We ran DFT-r2SCAN on a Ga atom (bonded to 5 O; 3.80 Å from the defect) at an O vacancy holding two H (charge +2; as one H on metal and a hydroxyl; the missing O was bonded to 2 Ga and 1 Zn; nearest metals Ga at 1.8 Å, Ga at 1.9 Å, Zn at 2.3 Å, Zn at 2.7 Å and Zn at 3.6 Å) in amorphous Ga-Zn oxide (Ga:Zn = 1:2) (remark: not checked against measurements; a learned potential made the glass; without the cell's charged background, about 0.2 eV higher per unit of positive charge; with the core hole its sign may differ) and found that its Ga 1s XPS binding energy shift (initial-state approximation) referenced to the mean of all Ga sites in the defect-free film is 0.30 eV and its initial-state gallium 1s core-electron binding energy minus that of the same atom without the defect is 0.16 eV.
When a Ga atom (bonded to 4 O; 3.39 Å from the defect) at interstitial H (charge -1; as H on metal; nearest metals Ga at 1.5 Å, Ga at 2.8 Å, Ga at 3.1 Å, Ga at 3.3 Å and In at 3.4 Å) in amorphous In-Ga mixed oxide with a molar In-to-Ga ratio of 1:5 is calculated with DFT-r2SCAN (remark: not checked against measurements; a learned potential made the glass; usually not the lowest form at this charge; without the cell's charged background, about 0.2 eV higher per unit of positive charge; with the core hole its sign may differ), the Ga 1s XPS binding energy shift (initial-state approximation) referenced to the mean of all Ga sites in the defect-free film is 0.04 eV and the initial-state gallium 1s core-electron binding energy minus that of the same atom without the defect is 0.03 eV.
We ran DFT-r2SCAN on a Ga atom (bonded to 4 O; 3.87 Å from the defect) at interstitial H (charge -1; as H on metal; nearest metals Zn at 1.7 Å, In at 1.9 Å, Zn at 2.7 Å, In at 2.9 Å and Ga at 3.3 Å) in amorphous InGaZnO4 (remark: not checked against measurements; a learned potential made the glass; usually not the lowest form at this charge; includes a lasting rearrangement of the glass; without the cell's charged background, about 0.2 eV higher per unit of positive charge; with the core hole its sign may differ) and found that its Ga 1s XPS binding energy shift (initial-state approximation) referenced to the mean of all Ga sites in the defect-free film is -0.32 eV and its initial-state gallium 1s core-electron binding energy minus that of the same atom without the defect is -0.06 eV.
When a Ga atom (bonded to 4 O; 3.57 Å from the defect) at an O vacancy holding one H (charge -1; as H on metal; the missing O was bonded to 1 In and 3 Ga; nearest metals In at 2.0 Å, Ga at 2.1 Å, Ga at 2.2 Å, Ga at 2.4 Å and Ga at 3.2 Å) in amorphous In-Ga mixed oxide with a molar In-to-Ga ratio of 1:2 is calculated with DFT-r2SCAN (remark: not checked against measurements; a learned potential made the glass; metals trap two of the electrons, and in HSE06 such forms are almost never as stable as charge +1; without the cell's charged background, about 0.2 eV higher per unit of positive charge; with the core hole its sign may differ), the Ga 1s XPS binding energy shift (initial-state approximation) referenced to the mean of all Ga sites in the defect-free film is 0.32 eV and the initial-state gallium 1s core-electron binding energy minus that of the same atom without the defect is 0.07 eV.
We ran DFT-r2SCAN on a Ga atom (bonded to 5 O; 2.81 Å from the defect) at interstitial H (charge -1; as H on metal; nearest metals Ga at 1.6 Å, Ga at 1.9 Å, Ga at 2.8 Å, Ga at 2.9 Å and Ga at 2.9 Å) in amorphous Ga2O3 (remark: not checked against measurements; a learned potential made the glass; usually not the lowest form at this charge; without the cell's charged background, about 0.2 eV higher per unit of positive charge; with the core hole its sign may differ) and found that its Ga 1s XPS binding energy shift (initial-state approximation) referenced to the mean of all Ga sites in the defect-free film is 0.02 eV and its initial-state gallium 1s core-electron binding energy minus that of the same atom without the defect is 0.04 eV.
When a Ga atom (bonded to 4 O; 2.71 Å from the defect) at an O vacancy holding two H (charge 0; as two H on metals; the missing O was bonded to 1 In, 1 Ga and 2 Zn; nearest metals Zn at 1.7 Å, Ga at 1.9 Å, Zn at 2.3 Å, In at 2.4 Å and Zn at 3.5 Å) in a-In–Ga–Zn–O with cation ratio In:Ga:Zn = 1:3:2 is calculated with DFT-r2SCAN (remark: not checked against measurements; a learned potential made the glass; with the core hole its sign may differ), the Ga 1s XPS binding energy shift (initial-state approximation) referenced to the mean of all Ga sites in the defect-free film is 0.27 eV and the initial-state gallium 1s core-electron binding energy minus that of the same atom without the defect is 0.00 eV.
When a Ga atom (bonded to 4 O; 3.72 Å from the defect) at an O vacancy (charge 0; the missing O was bonded to 1 Ga and 2 Zn; nearest metals Zn at 1.3 Å, Ga at 1.8 Å, Zn at 2.8 Å, Ga at 3.0 Å and Zn at 3.1 Å) in amorphous Ga-Zn mixed oxide with a molar Ga-to-Zn ratio of 2:1 is calculated with DFT-r2SCAN (remark: not checked against measurements; a learned potential made the glass; includes a lasting rearrangement of the glass; with the core hole its sign may differ), the Ga 1s XPS binding energy shift (initial-state approximation) referenced to the mean of all Ga sites in the defect-free film is -0.45 eV and the initial-state gallium 1s core-electron binding energy minus that of the same atom without the defect is -0.11 eV.
When a Ga atom (bonded to 4 O; 2.52 Å from the defect) at interstitial H (charge -1; as a hydroxyl; nearest metals Ga at 2.5 Å, Ga at 2.6 Å, Ga at 2.9 Å, Ga at 3.0 Å and Zn at 3.2 Å) in a-In–Ga–Zn–O with cation ratio In:Ga:Zn = 1:2:1 is calculated with DFT-r2SCAN (remark: not checked against measurements; a learned potential made the glass; metals trap two of the electrons, and in HSE06 such forms are almost never as stable as charge +1; without the cell's charged background, about 0.2 eV higher per unit of positive charge; with the core hole its sign may differ), the Ga 1s XPS binding energy shift (initial-state approximation) referenced to the mean of all Ga sites in the defect-free film is 0.13 eV and the initial-state gallium 1s core-electron binding energy minus that of the same atom without the defect is 0.22 eV.
When a Ga atom (bonded to 4 O; 3.46 Å from the defect) at an O vacancy (charge +2; the missing O was bonded to 1 In, 2 Ga and 1 Zn; nearest metals Ga at 1.9 Å, Ga at 2.2 Å, Zn at 2.3 Å, In at 2.7 Å and Ga at 3.0 Å) in amorphous In-Ga-Zn oxide (In:Ga:Zn = 2:3:1) is calculated with DFT-r2SCAN (remark: not checked against measurements; a learned potential made the glass; without the cell's charged background, about 0.2 eV higher per unit of positive charge; with the core hole its sign may differ), the Ga 1s XPS binding energy shift (initial-state approximation) referenced to the mean of all Ga sites in the defect-free film is 0.11 eV and the initial-state gallium 1s core-electron binding energy minus that of the same atom without the defect is 0.41 eV.
When a Ga atom (bonded to 5 O; 2.75 Å from the defect) at an O vacancy holding one H (charge -1; as H on metal; the missing O was bonded to 3 Ga; nearest metals Ga at 1.5 Å, Ga at 1.7 Å, Ga at 2.1 Å, Ga at 3.2 Å and Ga at 3.4 Å) in amorphous Ga-Zn mixed oxide with a molar Ga-to-Zn ratio of 5:1 is calculated with DFT-r2SCAN (remark: not checked against measurements; a learned potential made the glass; metals trap two of the electrons, and in HSE06 such forms are almost never as stable as charge +1; without the cell's charged background, about 0.2 eV higher per unit of positive charge; with the core hole its sign may differ), the Ga 1s XPS binding energy shift (initial-state approximation) referenced to the mean of all Ga sites in the defect-free film is -0.09 eV and the initial-state gallium 1s core-electron binding energy minus that of the same atom without the defect is -0.11 eV.
We ran DFT-r2SCAN on a Ga atom (bonded to 5 O; 2.85 Å from the defect) at interstitial H (charge -1; as H on metal; nearest metals Zn at 1.6 Å, Zn at 1.7 Å, In at 2.6 Å, Ga at 2.9 Å and Zn at 3.2 Å) in amorphous In-Ga-Zn oxide (In:Ga:Zn = 2:1:1) (remark: not checked against measurements; a learned potential made the glass; usually not the lowest form at this charge; includes a lasting rearrangement of the glass; without the cell's charged background, about 0.2 eV higher per unit of positive charge; with the core hole its sign may differ) and found that its Ga 1s XPS binding energy shift (initial-state approximation) referenced to the mean of all Ga sites in the defect-free film is -0.10 eV and its initial-state gallium 1s core-electron binding energy minus that of the same atom without the defect is -0.27 eV.
We ran DFT-r2SCAN on a Ga atom (bonded to 4 O; 3.87 Å from the defect) at interstitial H (charge -1; as H on metal; nearest metals In at 1.8 Å, In at 2.2 Å, Ga at 2.9 Å, In at 3.0 Å and Zn at 3.7 Å) in a-In–Ga–Zn–O with cation ratio In:Ga:Zn = 3:1:1 (remark: not checked against measurements; a learned potential made the glass; usually not the lowest form at this charge; includes a lasting rearrangement of the glass; without the cell's charged background, about 0.2 eV higher per unit of positive charge; with the core hole its sign may differ) and found that its Ga 1s XPS binding energy shift (initial-state approximation) referenced to the mean of all Ga sites in the defect-free film is 0.04 eV and its initial-state gallium 1s core-electron binding energy minus that of the same atom without the defect is 0.08 eV.
We ran DFT-r2SCAN on a Ga atom (bonded to 4 O; 3.67 Å from the defect) at interstitial H (charge -1; as H on metal; nearest metals Ga at 1.6 Å, Zn at 2.4 Å, Ga at 3.0 Å, Ga at 3.2 Å and Zn at 3.3 Å) in amorphous Ga-Zn mixed oxide with a molar Ga-to-Zn ratio of 1:1 (remark: not checked against measurements; a learned potential made the glass; usually not the lowest form at this charge; without the cell's charged background, about 0.2 eV higher per unit of positive charge; with the core hole its sign may differ) and found that its Ga 1s XPS binding energy shift (initial-state approximation) referenced to the mean of all Ga sites in the defect-free film is 0.00 eV and its initial-state gallium 1s core-electron binding energy minus that of the same atom without the defect is 0.03 eV.
We ran DFT-r2SCAN on a Ga atom (bonded to 4 O; 3.02 Å from the defect) at interstitial H (charge +1; as a hydroxyl; nearest metals Ga at 2.4 Å, In at 2.7 Å, Ga at 2.8 Å, Ga at 3.0 Å and In at 3.2 Å) in amorphous In-Ga mixed oxide with a molar In-to-Ga ratio of 2:1 (remark: not checked against measurements; a learned potential made the glass; without the cell's charged background, about 0.2 eV higher per unit of positive charge; with the core hole its sign may differ) and found that its Ga 1s XPS binding energy shift (initial-state approximation) referenced to the mean of all Ga sites in the defect-free film is -0.01 eV and its initial-state gallium 1s core-electron binding energy minus that of the same atom without the defect is 0.10 eV.
We ran DFT-r2SCAN on a Ga atom (bonded to 4 O; 3.73 Å from the defect) at interstitial H (charge -1; as a hydroxyl; nearest metals Ga at 2.5 Å, Ga at 2.6 Å, Zn at 2.7 Å, Zn at 2.7 Å and Zn at 3.0 Å) in a-In–Ga–Zn–O with cation ratio In:Ga:Zn = 2:1:2 (remark: not checked against measurements; a learned potential made the glass; it may ionize in a larger cell; metals trap two of the electrons, and in HSE06 such forms are almost never as stable as charge +1; includes a lasting rearrangement of the glass; without the cell's charged background, about 0.2 eV higher per unit of positive charge; with the core hole its sign may differ) and found that its Ga 1s XPS binding energy shift (initial-state approximation) referenced to the mean of all Ga sites in the defect-free film is -0.06 eV and its initial-state gallium 1s core-electron binding energy minus that of the same atom without the defect is 0.03 eV.
When a Ga atom (bonded to 4 O; 2.98 Å from the defect) at an O vacancy (charge +2; the missing O was bonded to 1 Ga and 2 Zn; nearest metals Zn at 2.4 Å, Zn at 2.5 Å, Ga at 3.0 Å, Zn at 3.6 Å and Zn at 3.6 Å) in a-In–Ga–Zn–O with cation ratio In:Ga:Zn = 1:1:2 is calculated with DFT-r2SCAN (remark: not checked against measurements; a learned potential made the glass; without the cell's charged background, about 0.2 eV higher per unit of positive charge; with the core hole its sign may differ), the Ga 1s XPS binding energy shift (initial-state approximation) referenced to the mean of all Ga sites in the defect-free film is 0.43 eV and the initial-state gallium 1s core-electron binding energy minus that of the same atom without the defect is 0.55 eV.
When a Ga atom (bonded to 4 O; 2.99 Å from the defect) at an O vacancy holding two H (charge 0; as two H on metals; the missing O was bonded to 2 In, 1 Ga and 1 Zn; nearest metals Ga at 2.0 Å, In at 2.4 Å, Zn at 2.4 Å, In at 2.5 Å and In at 3.2 Å) in a-In–Ga–Zn–O with cation ratio In:Ga:Zn = 4:1:1 is calculated with DFT-r2SCAN (remark: not checked against measurements; a learned potential made the glass; with the core hole its sign may differ), the Ga 1s XPS binding energy shift (initial-state approximation) referenced to the mean of all Ga sites in the defect-free film is 0.10 eV and the initial-state gallium 1s core-electron binding energy minus that of the same atom without the defect is 0.08 eV.
We ran DFT-r2SCAN on a Ga atom (bonded to 4 O; to 5 O without the defect; 3.46 Å from the defect) at an O vacancy (charge 0; the missing O was bonded to 2 In and 1 Ga; nearest metals Ga at 1.5 Å, In at 1.7 Å, In at 2.7 Å, Ga at 3.1 Å and Ga at 3.2 Å) in amorphous In-Ga mixed oxide with a molar In-to-Ga ratio of 1:1 (remark: not checked against measurements; a learned potential made the glass; with the core hole its sign may differ) and found that its Ga 1s XPS binding energy shift (initial-state approximation) referenced to the mean of all Ga sites in the defect-free film is 0.56 eV and its initial-state gallium 1s core-electron binding energy minus that of the same atom without the defect is 0.11 eV.
When a Ga atom (bonded to 4 O; 2.49 Å from the defect) at interstitial H (charge -1; as a hydroxyl; nearest metals Ga at 2.5 Å, Zn at 2.7 Å, In at 2.8 Å, Ga at 3.4 Å and Zn at 3.6 Å) in a-In–Ga–Zn–O with cation ratio In:Ga:Zn = 1:1:4 is calculated with DFT-r2SCAN (remark: not checked against measurements; a learned potential made the glass; metals trap two of the electrons, and in HSE06 such forms are almost never as stable as charge +1; includes a lasting rearrangement of the glass; without the cell's charged background, about 0.2 eV higher per unit of positive charge; with the core hole its sign may differ), the Ga 1s XPS binding energy shift (initial-state approximation) referenced to the mean of all Ga sites in the defect-free film is 0.97 eV and the initial-state gallium 1s core-electron binding energy minus that of the same atom without the defect is 0.89 eV.